We ran TASK on ZnSe (P42/mnm) and found that its calculated smallest direct gap is 3.068 eV. Experimentally, ZnSe (F-43m) has a band gap of 2.7 eV (p-type).
We ran MACE-MPA-0 (machine-learned potential) on In3BAsSb3 (Pm) and found that its bulk modulus is 46 GPa.
When MgBe2SeS2 (Cc) (+2.4% uniaxial deformation along [001]) is calculated with r²SCAN+D4, the calculated band gap is 3.45 eV.
When Na2VI3F (Immm) is calculated with PBEsol+DMFT, the largest lasting moment of a d shell in the paramagnet is 2.982 μB and the largest instantaneous moment of a d shell is 3.042 μB.
When rutile GeO2 (P42/mnm) (+1.6% uniaxial deformation along [001]) is calculated with LDA (VWN), the calculated band gap is 1.45 eV. In experiments on unstrained GeO2 (rutile, P42/mnm), the band gap is 4.68 eV.
When YGaAl2N4 (Cm) is calculated with DFT (r2SCAN), the mean distance from the Y site to its 4 nearest neighbours is 2.169 Å.
When ZnHfO3 (R3c) (cell parameters taken from ZnGeO3) is calculated with HSE06+BSE, the refractive index at 589 nm with excitons is 2.091.
When SbSe5 (P2/m) is calculated with DFT (LDA), the calculated band gap is 0.00 eV.